DFT results

At the r²SCAN with the gap of HSE06, with independent particles level, beta-MgMoO4 (space group C2/m) shows a film extinction coefficient at 633 nm of 0.00 and a Re(ñ) of the film at 633 nm of 1.97. According to r²SCAN with the gap of HSE06, with independent particles, monoclinic PbTi2O6 (space group C2/m) has a film extinction coefficient at 633 nm of 0.00 and a Re(ñ) of the film at 633 nm of 2.53. At the r²SCAN+rVV10 with the gap of HSE06, with independent particles level, monoclinic Sc2GeTe4 (space group C2/m) shows a film extinction coefficient at 633 nm of 1.02 and a Re(ñ) of the film at 633 nm of 5.34. According to r²SCAN with the gap of HSE06, with independent particles, calcite-type InBO3 has a film extinction coefficient at 633 nm of 0.00 and a Re(ñ) of the film at 633 nm of 1.81. According to r²SCAN with the gap of HSE06, with independent particles, orthorhombic CaTi2SnO6 (space group Pmn21) has a film extinction coefficient at 633 nm of 0.00 and a Re(ñ) of the film at 633 nm of 2.53. According to r²SCAN+rVV10 with the gap of HSE06, with independent particles, tetragonal Al2GeSe (space group I-42d) has a film extinction coefficient at 633 nm of 0.00 and a Re(ñ) of the film at 633 nm of 3.35. At the r²SCAN with the gap of HSE06, with independent particles level, monoclinic Ag2Nb4O11 (space group Cc) shows a film extinction coefficient at 633 nm of 0.00 and a Re(ñ) of the film at 633 nm of 2.42. According to r²SCAN with the gap of HSE06, with independent particles, monoclinic TiMo(PO4)3 (space group Cc) has a film extinction coefficient at 633 nm of 0.07 and a Re(ñ) of the film at 633 nm of 2.20. According to r²SCAN with the gap of HSE06, with independent particles, triclinic ZrGe4O10 (space group P-1) has a film extinction coefficient at 633 nm of 0.00 and a Re(ñ) of the film at 633 nm of 2.00. At the r²SCAN with the gap of HSE06, with independent particles level, monoclinic MgZn2Se3 (space group Cc) shows a film extinction coefficient at 633 nm of 0.00 and a Re(ñ) of the film at 633 nm of 2.44. At the r²SCAN with the gap of HSE06, with independent particles level, MgHfN2 (space group R-3m) shows a film extinction coefficient at 633 nm of 0.00 and a Re(ñ) of the film at 633 nm of 2.71. According to r²SCAN with the gap of HSE06, with independent particles, orthorhombic SnSe2 (space group Fdd2) has a film extinction coefficient at 633 nm of 0.00 and a Re(ñ) of the film at 633 nm of 2.74. At the r²SCAN with the gap of HSE06, with independent particles level, tetragonal Sc2MoO6 (space group P42/mnm) shows a film extinction coefficient at 633 nm of 0.00 and a Re(ñ) of the film at 633 nm of 2.45. According to r²SCAN with the gap of HSE06, with independent particles, monoclinic CaMo5O8 (space group P21/c) has a film extinction coefficient at 633 nm of 0.98 and a Re(ñ) of the film at 633 nm of 3.92. According to r²SCAN with the gap of HSE06, with independent particles, tetragonal Sr2InTaO6 (space group I4/m) has a film extinction coefficient at 633 nm of 0.00 and a Re(ñ) of the film at 633 nm of 2.00. At the r²SCAN with the gap of HSE06, with independent particles level, monoclinic Bi2MgO4 (space group C2/m) shows a film extinction coefficient at 633 nm of 0.00 and a Re(ñ) of the film at 633 nm of 2.28. At the r²SCAN+rVV10 with the gap of HSE06, with independent particles level, HfGeO4 (space group I41/a) shows a film extinction coefficient at 633 nm of 0.00 and a Re(ñ) of the film at 633 nm of 2.02. According to r²SCAN+rVV10 with the gap of HSE06, with independent particles, monoclinic Sr4Cu2O7 (space group P21/c) has a film extinction coefficient at 633 nm of 0.00 and a Re(ñ) of the film at 633 nm of 2.99. According to r²SCAN+rVV10 with the gap of HSE06, with independent particles, monoclinic Ag2CdGeTe2Se2 (space group C2) has a film extinction coefficient at 633 nm of 0.79 and a Re(ñ) of the film at 633 nm of 3.18. At the r²SCAN+rVV10 with the gap of HSE06, with independent particles level, orthorhombic AgTaWO6 (space group Ima2) shows a film extinction coefficient at 633 nm of 0.00 and a Re(ñ) of the film at 633 nm of 2.14. According to r²SCAN with the gap of HSE06, with independent particles, trigonal Ca4Bi2O9 (space group P-3c1) has a film extinction coefficient at 633 nm of 0.00 and a Re(ñ) of the film at 633 nm of 2.06. At the r²SCAN with the gap of HSE06, with independent particles level, InNbO4 (space group P2/c) shows a film extinction coefficient at 633 nm of 0.00 and a Re(ñ) of the film at 633 nm of 2.18. According to r²SCAN+rVV10 with the gap of HSE06, with independent particles, Tl4As2O7 (space group P-3m1) has a film extinction coefficient at 633 nm of 0.00 and a Re(ñ) of the film at 633 nm of 2.24. According to r²SCAN+rVV10 with the gap of HSE06, with independent particles, monoclinic Mg2Cd2TeSe3 (space group C2) has a film extinction coefficient at 633 nm of 0.00 and a Re(ñ) of the film at 633 nm of 2.47. At the r²SCAN+rVV10 with the gap of HSE06, with independent particles level, rhombohedral CdAlSbSe (space group R3m) shows a film extinction coefficient at 633 nm of 0.09 and a Re(ñ) of the film at 633 nm of 3.10. According to r²SCAN with the gap of HSE06, with independent particles, trigonal MgZnSeS (space group P3m1) has a film extinction coefficient at 633 nm of 0.00 and a Re(ñ) of the film at 633 nm of 2.29.